Simulation summary

When Ga3Se2 (R-3m) is calculated with LAK (remark: doubtful: it includes the strain energy of another functional's geometry), the enthalpy of formation is -0.2 eV atom⁻¹.

We ran vdW-DF2 on NbCo3B2 (P6/mmm) and found that its density of electronic states g(E) within roughly 0.2 eV on either side of the Fermi level is 0.544 states/eV per atom.